DFT results

rev-vdW-DF2 gives NbWS4 (Cm) an average of the 3 shortest interatomic distances from the S site of 2.443 Å.